PBEsol+DMFT at 600 K, paramagnetic predicts that CuPd2F6 (P2_1/c) (double counting: following, kelvin: 600) has a largest dynamically screened local magnetic moment along a single axis in the paramagnetic phase (DMFT) of 1.9 μ_B and a maximum DMFT instantaneous local moment √⟨m_z²⟩ of 1.89 μ_B.
r²SCAN+U+rVV10 predicts that SrCrO2 (Cmcm) has a net magnetic moment μ of 0.0 μ_B/atom.
r²SCAN+U predicts that Na5Ti3O8 (F222) has a mean atomic volume of 11 Å³/atom.
PBE gives KTaB2O6 (Pmn2_1) a net magnetic moment μ of 0.0 μ_B/atom.
r2SCAN gives PrPt3Cd5 (Amm2) a calculated density of 11.35 g cm⁻³, a signed distance to the hull of all other phases (positive above) of 43 meV atom⁻¹ and a DOS at the Fermi level of 0.36 per eV per atom.
r2SCAN gives Li4Ca3Si2N6 (P-1) a theoretical band gap of 3.2 eV.
r2SCAN gives ScUO4 (I41/amd) a calculated density of 8.24 g cm⁻³, a signed distance to the hull of all other phases (positive above) of 37 meV atom⁻¹ and a cohesive energy of 7.11 eV atom⁻¹.
r2SCAN gives BaCoMnOSe2 (P2_1/m) a mean atomic volume of 23 Å³/atom.
r²SCAN+U gives LaCoO2 (R-3m) a max. atomic moment of 1.80 μ_B, a magnetic polarization J of 0.00 T and an energy gain of the FM state over the most stable alternative spin configuration of -8 meV per magnetic atom.
r2SCAN gives TcP2O7 (C2/c) a mean atomic volume of 12 Å³/atom.
r²SCAN+U+rVV10 gives ZnNiO2 (P4/mmm) a net magnetic moment μ of 0.0 μ_B/atom.
r2SCAN gives ThGeTe (Pnma) a formation energy per atom of -1.1 eV atom⁻¹.
r²SCAN+rVV10 gives KAg2NbSe4 (Ama2) a band-edge d-orbital character (lesser of donor at the valence edge and acceptor at the conduction edge) of 18 %.
PBE+U predicts that NiMn2SbO6 (P1) has a net magnetic moment μ of 0.0 μ_B/atom.
PBEsol predicts that MgRhIrH6 (I4mm) has a formation energy per atom of -0.1 eV atom⁻¹.
HSE06 gives Tl4BaSCl4 (I4/m) a theoretical band gap of 3.3 eV.
derived from the RPA on formation and cohesion (on PBEsol's orbitals) gives Li2CoSi3 (P63/mmc) a ΔE_f per Li atom (RPA) of -0.80 eV.
r²SCAN+U gives NiMnVO5 (C2/c) a calculated density of 4.30 g cm⁻³.
r²SCAN+rVV10 predicts that K2AuPSe4 (P21/m) has a formation energy per atom of -0.7 eV atom⁻¹.
r²SCAN+U predicts that Li5Mn4O10 (C2) has a calculated density of 4.07 g cm⁻³ and a signed distance to the hull of all other phases (positive above) of 63 meV atom⁻¹.
r2SCAN gives Rb2Zr4O9 (R-3m) a calculated density of 4.84 g cm⁻³ and a cohesive energy of 6.56 eV atom⁻¹.
r2SCAN predicts that Lu2CuPS2 (C2) has a shear modulus G of 50 GPa and a Young's modulus of 124 GPa.
In experiments on Bi2O3 (P21/c), the cohesive energy is 1735.6 kJ/mol, or 3.5977 eV per atom (298 K, enthalpy of atomisation at 298.15 K). In experiments on Bi2O3 (α (bismite), P21/c), the density is 9.371 g/cm³ (298 K, X-ray density). r²SCAN+rVV10 gives bismuth oxide (Pnma) a calculated density of 9.35 g cm⁻³ and a cohesive energy of 3.96 eV atom⁻¹.
r2SCAN gives molybdenum iron boride (P4/mbm) a bulk modulus B of 288 GPa.